Task: estimate the DFT-LDA result for YInGe₂O₇ [C2] (remark: doubtful: it includes the strain energy of another functional's geometry).
Answer: mixing enthalpy with respect to C2/m In₂Ge₂O₇ and C2/m Y₂Ge₂O₇ -6.508 meV per atom